Calculated properties

Ga8Se5S3, sheet by GGA-PBEsol (remark: doubtful) => hole effective mass (harmonic mean over directions) 3.577 mₑ
BaPbS$_2$ [R$\bar{3}$m] by rVV10 (remark: doubtful) => hole effective mass (harmonic mean over directions) 0.367 mₑ
Ba$_2$CaPbTi$_4$O$_{12}$ [I4mm] by GGA-PBEsol (remark: doubtful) => hole effective mass (harmonic mean over directions) 1.623 mₑ
Pb$_4$S$_2$SeTe [C2/m] by GGA-PBEsol (remark: doubtful) => hole effective mass (harmonic mean over directions) 0.105 mₑ
ordered CsI$_{0.75}$Br$_{0.25}$ [Im$\bar{3}$m] by GGA-PBE => hole effective mass (harmonic mean over directions) 0.996 mₑ, polycrystalline shear modulus in the Voigt-Reuss-Hill approximation 5.70 GPa, VRH Young's modulus 14.44 GPa, largest normal-mode wavenumber at the simulation cell's Brillouin-zone center 63.45 cm⁻¹, mixing enthalpy with respect to Pm$\bar{3}$m CsBr and Pm$\bar{3}$m CsI 8.750 meV per atom, Hill-averaged Poisson ratio 0.267
PtPdSe$_2$S$_2$, two-dimensional (2D) nanosheet by r²SCAN => hole effective mass (harmonic mean over directions) 0.874 mₑ
Al4AsP3 [P-43m] by GGA-PBEsol => hole effective mass (harmonic mean over directions) 0.309 mₑ, polycrystalline shear modulus in the Voigt-Reuss-Hill approximation 44.33 GPa, VRH Young's modulus 112.9 GPa, largest normal-mode wavenumber at the simulation cell's Brillouin-zone center 423.9 cm⁻¹, mixing enthalpy with respect to F$\bar{4}$3m AlP and F$\bar{4}$3m AlAs 5.386 meV per atom, Hill-averaged Poisson ratio 0.274
ordered Sn$_{0.5}$Ge$_{0.25}$Si$_{0.25}$ [R3m] by r²SCAN (remark: doubtful: the gap is so narrow that the bands may be inverted) => hole effective mass (harmonic mean over directions) 0.043 mₑ
rhombohedral dibismuth triselenide, two-dimensional (2D) nanosheet, 3L by PBE+D3(BJ) (remark: doubtful) => hole effective mass (harmonic mean over directions) 1.900 mₑ
GeSi$_2$O$_6$ [C222] by WC (remark: doubtful) => hole effective mass (harmonic mean over directions) 2.920 mₑ
Sc3In2AlN6 [P2/m] by r²SCAN => hole effective mass (harmonic mean over directions) 0.341 mₑ, mixing enthalpy with respect to P2/m Sc$_5$AlN$_6$ and P2/m In$_5$AlN$_6$ 29.19 meV per atom
Pt4Se3STe4, sheet by GGA-PBEsol => hole effective mass (harmonic mean over directions) 1.039 mₑ
Ca8Bi4SO [Cmmm] by revTPSS => hole effective mass (harmonic mean over directions) 0.204 mₑ
molybdic anhydride-II, two-dimensional (2D) nanosheet, 2L by GLLB-SC => hole effective mass (harmonic mean over directions) 1.354 mₑ
Ge8S4Te3Se [Cm] by GLLB-SC => hole effective mass (harmonic mean over directions) 0.243 mₑ
brucite (MgH$_2$O$_2$) by PBE+D3(BJ) (remark: doubtful) => hole effective mass (harmonic mean over directions) 1.297 mₑ
MgZnGe2O6 [R3] by GGA-PBE (remark: doubtful) => hole effective mass (harmonic mean over directions) 2.629 mₑ
InGaSe2 [P-3m1], sheet, 4 layers by PBEsol+D3(BJ) => hole effective mass (harmonic mean over directions) 1.649 mₑ
TiSiO$_4$ (titanium orthosilicate) [P2] by GGA-PBEsol (remark: doubtful) => hole effective mass (harmonic mean over directions) 2.215 mₑ
HfGeZrTiO$_8$ [I$\bar{4}$] by BLYP => hole effective mass (harmonic mean over directions) 2.250 mₑ
YScInAlO$_6$ [R3] by LDA (remark: doubtful) => hole effective mass (harmonic mean over directions) 1.625 mₑ
LaY3Al4O12 [Im-3m] by GGA-PBE => hole effective mass (harmonic mean over directions) 0.789 mₑ, largest normal-mode wavenumber at the simulation cell's Brillouin-zone center 782.4 cm⁻¹
Li$_3$GaAl$_2$O$_6$ [C2/m] by GGA-PBEsol => hole effective mass (harmonic mean over directions) 1.103 mₑ, polycrystalline shear modulus in the Voigt-Reuss-Hill approximation 97.75 GPa, VRH Young's modulus 238.9 GPa, Hill-averaged Poisson ratio 0.222, v$_L$ (polycrystal) 8.274 km/s
BaLi$_2$GeSe$_4$ [I$\bar{4}$2m] by GGA-PBE => hole effective mass (harmonic mean over directions) 0.672 mₑ
CdZn$_5$S$_4$Te$_2$ [Cm] by GGA-PBEsol (remark: doubtful) => hole effective mass (harmonic mean over directions) 0.537 mₑ
InGaSSe [R3m], two-dimensional (2D) nanosheet, 1-layer slab by PBE+D3 (remark: doubtful) => hole effective mass (harmonic mean over directions) 3.687 mₑ
GeBiSbTe₄ [R3m, no. 160] by LDA => hole effective mass (harmonic mean over directions) 0.066 mₑ, polycrystalline shear modulus in the Voigt-Reuss-Hill approximation 28.77 GPa, VRH Young's modulus 70.43 GPa, elastic constant C$_{11}$ 90.78 GPa, elastic constant C$_{12}$ 19.93 GPa
2H-stannic sulfide, two-dimensional (2D) nanosheet, 4L by GLLB-SC (remark: doubtful: differences from other cells or methods may come from unequal k-meshes, smearings or other settings) => hole effective mass (harmonic mean over directions) 2.116 mₑ
ordered Ga$_{0.8}$Al$_{0.2}$As [I$\bar{4}$] by GGA-PBEsol => hole effective mass (harmonic mean over directions) 0.102 mₑ, polycrystalline shear modulus in the Voigt-Reuss-Hill approximation 41.17 GPa, VRH Young's modulus 103.5 GPa
ordered GaTe$_{0.5}$Se$_{0.5}$ [P3m1] by PBE+D3(BJ) => hole effective mass (harmonic mean over directions) 0.175 mₑ, polycrystalline shear modulus in the Voigt-Reuss-Hill approximation 17.85 GPa, VRH Young's modulus 44.47 GPa, elastic constant C$_{11}$ 77.47 GPa, elastic constant C$_{12}$ 20.93 GPa
BaSrZr$_2$O$_6$ [Imm2] by GGA-PBEsol (remark: doubtful) => hole effective mass (harmonic mean over directions) 2.463 mₑ
Na$_2$TaNbO$_6$ [R3m] by GGA-PBEsol (remark: doubtful) => hole effective mass (harmonic mean over directions) 1.629 mₑ